Calculated properties

formula, space group, case, theory, remark, result
ordered GeSe0.25S0.75, P-1, "Cl in an interstitial position, alloy with ordered site occupancies", r²SCAN+rVV10 with HSE06 band edges, a lower state may be missing; a charge may not be stable, transition level above valence band (+1/-1) 0.67 eV; transition level below conduction band (+1/-1) 0.95 eV
ordered AlSb0.5As0.5, P-4m2, "Sr substitutional on Al, alloy with ordered site occupancies", DD-RSH-CAM, "spin-orbit coupling matters here, and is left out; this method missed its lab check", transition level above valence band (+1/0) 0.23 eV; transition level below conduction band (+1/0) 1.20 eV; transition level above valence band (0/-1) 0.48 eV; transition level below conduction band (0/-1) 0.94 eV
"a-SiOC with 9% C and no H, with a single Y interstitial", -, mean of per-cell minimum-energy sites, r²SCAN+rVV10 on r²SCAN geometries, "not checked against measurements; the glass is a bond-switching model; a charge between them is left out, as it didn't stay on the guest", transition level above valence band (+3/+1) 1.92 eV
Bi3SbTe6, R-3m, "Cu in an interstitial position, alloy with ordered site occupancies", DD-RSH-CAM + a hydrogenic model with r²SCAN's band mass, "a lower state may be missing; spin-orbit coupling matters here, and is left out; less sure for a partly filled d or f shell; this method missed its lab check", transition level above valence band (+1/0) 0.56 eV; transition level below conduction band (+1/0) 0.00 eV
monoclinic HfO2, P2_1/c, "defect pair of a Nb substitutional on Hf and a Si substitutional on Hf, total magnetic moment 2 μB for q = -1 and 1 μB for q = -2, metastable configuration at q = -2", HSE06, -, transition level above valence band (-1/-2) 5.45 eV; transition level below conduction band (-1/-2) 0.27 eV
"Hf interstitial in hydrogenated amorphous silicon nitride (a-SiN:H, 20 at.% H)", -, mean of per-cell minimum-energy sites, r²SCAN+rVV10 on r²SCAN geometries, not checked against measurements; the glass is a bond-switching model, transition level above valence band (+4/+2) 0.32 eV; transition level above valence band (+2/0) 1.37 eV
BiSbTe3, P2/m, "I substitutional on Te, ordered alloy, 2n site, 1 Sb + 2 Bi nearest neighbours at a mean 3.04 Å", r²SCAN+rVV10 with HSE06 band edges + a hydrogenic model with r²SCAN's band mass, "an unsure finite-size correction; spin-orbit coupling matters here, and is left out; this method missed its lab check", transition level above valence band (+1/0) 0.60 eV; transition level below conduction band (+1/0) 0.00 eV
zincblende GaAs, -, "defect pair of a Se substitutional on As and an As monovacancy, μ_tot(q = +2) = 0 μB, μ_tot(q = +1) = 1 μB", r²SCAN, one charge is never the lowest (negative U); the pair isn't bound at some charges; this method missed its lab check, transition level above valence band (+2/+1) 0.32 eV; transition level below conduction band (+2/+1) 0.64 eV
ferroelectric NbLiO3, -, Rh substitutional on Li, r²SCAN with HSE06 band edges, less sure for a partly filled d or f shell; the host's gap is unsure, transition level above valence band (0/-2) 4.15 eV; transition level below conduction band (0/-2) 0.88 eV
anatase (TiO2), -, "Ni substitutional on Ti, μ_tot(q = -1) = 1 μB, μ_tot(q = -2) = 2 μB", HISS, this method missed its lab check, transition level above valence band (-1/-2) 1.84 eV; transition level below conduction band (-1/-2) 2.62 eV
cubic CdTe, -, "Te monovacancy, global-minimum configuration found for each charge state", r²SCAN, not checked against measurements, transition level above valence band (+2/0) 0.78 eV; pressure coefficient of the transition level's height above the valence band (+2/0) -194 meV/GPa; pressure coefficient of the transition level's depth below the conduction band (+2/0) 274 meV/GPa
an adatom of Pt on free-standing monolayer 1T-ZrSe2, -, -, r²SCAN+rVV10, depends on the cell's size; such values missed their lab check, transition level above valence band (-1/-2) 1.19 eV; transition level below conduction band (-1/-2) -0.35 eV; transition level relative to the vacuum level (-1/-2) -4.80 eV
Os on Pt's site in free-standing monolayer 1T-PtS2, -, -, dielectric-dependent range-separated hybrid r²SCAN, such values missed their lab check, transition level above valence band (+1/0) 0.75 eV; transition level below conduction band (+1/0) 2.41 eV; transition level relative to the vacuum level (+1/0) -6.52 eV; transition level above valence band (0/-1) 1.98 eV; transition level below conduction band (0/-1) 1.18 eV; transition level relative to the vacuum level (0/-1) -5.28 eV
ordered AlSb0.125As0.875, F-43m, "vanadium substitutional on Al, site 16e of an ordered alloy, neighbours 3×As and 1×Sb, ⟨d⟩ = 2.49 Å", r²SCAN with HSE06 band edges, less sure for a partly filled d or f shell; this method missed its lab check, transition level above valence band (+1/0) 0.13 eV; transition level below conduction band (+1/0) 1.52 eV
β-Ga2O3, C2/m, "Zr on Ga's site next to a vacancy of Ga, in its lowest form at each charge", HSE06, its two charges lie on unlike sites or axes; not checked against measurements, transition level above valence band (0/-2) 1.84 eV; pressure coefficient of the transition level's height above the valence band (0/-2) 15 meV/GPa; pressure coefficient of the transition level's depth below the conduction band (0/-2) 31 meV/GPa
ordered In0.25Al0.75P, P-43m, "W substitutional on Al, alloy with ordered site occupancies", DD-RSH-CAM, "spin-orbit coupling matters here, and is left out; less sure for a partly filled d or f shell; a charge may not be stable", transition level above valence band (+2/+1) 0.22 eV; transition level below conduction band (+2/+1) 2.33 eV
α-Al2O3, R-3c, "Mg on Al's site next to a vacancy of Al, in its lowest form at each charge", HSE06, the spin is unsure; the pair may not be bound; its two charges lie on unlike sites or axes; not checked against measurements, transition level above valence band (-1/-2) 1.80 eV; pressure coefficient of the transition level's height above the valence band (-1/-2) 22 meV/GPa; pressure coefficient of the transition level's depth below the conduction band (-1/-2) 29 meV/GPa
diamond cubic Si, Fd-3m, "defect pair of Al at a substitutional site and O in an interstitial position, μ_tot(q = 0) = 1 μB, μ_tot(q = -1) = 0 μB", HISS, one charge is never the lowest (negative U); this method missed its lab check, transition level above valence band (0/-1) 0.34 eV; transition level below conduction band (0/-1) 1.08 eV
zeta-Nb2O5, -, W in an interstitial position, DD-RSH-CAM, "a lower state may be missing; spin-orbit coupling matters here, and is left out; less sure for a partly filled d or f shell; the guest may have taken a host atom's site; this method missed its lab check", transition level above valence band (+5/+4) 3.48 eV; transition level below conduction band (+5/+4) 1.34 eV; transition level above valence band (+4/+2) 3.88 eV; transition level below conduction band (+4/+2) 0.94 eV
cubic BAs, -, Ba substitutional on B, r²SCAN with HSE06 band edges, not converged with the cell's size; this method missed its lab check, transition level above valence band (+1/0) 0.43 eV; transition level below conduction band (+1/0) 1.39 eV
cubic La2O3, -, "Mg substitutional on La, at the 8a Wyckoff position with 6 O nearest neighbours, average distance 2.45 Å", G₀W₀@r²SCAN + r²SCAN relaxation energies, r2SCAN misplaces the host's 4f levels; the host's gap may be too narrow; the carriers probably lie mostly on the host's atoms; not converged with the cell's size; not checked against measurements, transition level above valence band (+1/-1) 1.22 eV
Al7BN8, Cm, "Si substitutional on N, ordered alloy, 2a site coordinated by 1 B and 3 Al at an average distance of 1.83 Å", HSE06, an unsure finite-size correction; a charge may not be stable; the host's gap may be too narrow; not checked against measurements, transition level above valence band (+5/+4) 1.99 eV; transition level below conduction band (+5/+4) 3.06 eV
monoclinic ZrO2, P21/c, "C on O's site, on the O site with 3 Zr neighbours at a mean 2.09 Å, net spin 1 μB at charge +5 and 0 μB at charge +4, in a metastable form at charge +4", r²SCAN, it has rearranged away from the named sites; one charge is never the lowest (negative U); this method missed its lab check, transition level above valence band (+5/+4) 1.86 eV; transition level below conduction band (+5/+4) 2.29 eV
wurtzite GaN, -, "defect pair of a Mn substitutional on Ga and a N monovacancy, μ_tot(q = +2) = 3 μB, μ_tot(q = +1) = 4 μB", r²SCAN, this method missed its lab check, transition level above valence band (+2/+1) 0.17 eV; transition level below conduction band (+2/+1) 2.20 eV
α-quartz GeO2, -, Gd substitutional on Ge, r²SCAN with HSE06 band edges + a polaron self-interaction correction, the host's gap may be too narrow; the carriers probably lie mostly on the host's atoms; this method missed its lab check; 4f levels left out, transition level above valence band (0/-1) 2.43 eV; transition level below conduction band (0/-1) 3.06 eV
Al3YN4, Cm, "Cd substitutional on Al, atomically ordered alloy, substitution at the 2a Wyckoff site, 4 neighbouring N atoms, average site–N distance 1.96 Å", HSE06, the host's gap may be too narrow; not checked against measurements, transition level above valence band (0/-1) 0.64 eV; transition level below conduction band (0/-1) 3.09 eV
ferroelectric LiTaO3, R3c, Ni on Li's site, DD-RSH-CAM, less sure for a partly filled d or f shell; this method missed its lab check, transition level above valence band (+3/+2) 1.01 eV; transition level below conduction band (+3/+2) 5.54 eV; transition level above valence band (+2/+1) 1.61 eV; transition level below conduction band (+2/+1) 4.93 eV
cubic TiSrO3, -, Ce substitutional on Sr, HSE06, less sure for a partly filled d or f shell; the host's gap is unsure; not checked against measurements, transition level above valence band (+2/+1) 1.39 eV; transition level below conduction band (+2/+1) 1.95 eV
rhombohedral TiBaO3, R3m, Ru in an interstitial position, G₀W₀@r²SCAN + r²SCAN relaxation energies, a lower state may be missing; less sure for a partly filled d or f shell; the host's gap is unsure; not converged with the cell's size; not checked against measurements, transition level above valence band (+1/0) 3.16 eV
one Ni atom incorporated in the a-SiC:H network with 42% H, -, mean of per-cell minimum-energy sites, HSE06 on r²SCAN geometries, not checked against measurements; the glass is a bond-switching model, transition level above valence band (+2/+1) 0.22 eV; transition level above valence band (+1/0) 0.59 eV; transition level above valence band (0/-1) 2.64 eV
substitutional Cr on the Mo site with an adjacent H adatom in freestanding single-layer 2H-MoSe2, -, -, dielectric-dependent range-separated hybrid r²SCAN, the same atoms are lower as another defect; such values missed their lab check, transition level above valence band (+1/0) 0.38 eV; transition level below conduction band (+1/0) 2.06 eV; transition level relative to the vacuum level (+1/0) -5.61 eV; transition level above valence band (0/-1) 1.76 eV; transition level below conduction band (0/-1) 0.67 eV; transition level relative to the vacuum level (0/-1) -4.22 eV
ordered ZnSe0.25S0.75, P-43m, "Na in an interstitial position, alloy with ordered site occupancies", r²SCAN with HSE06 band edges + a hydrogenic model with r²SCAN's band mass, a lower state may be missing; the host's gap may be too narrow, transition level above valence band (+1/0) 3.00 eV; transition level below conduction band (+1/0) 0.03 eV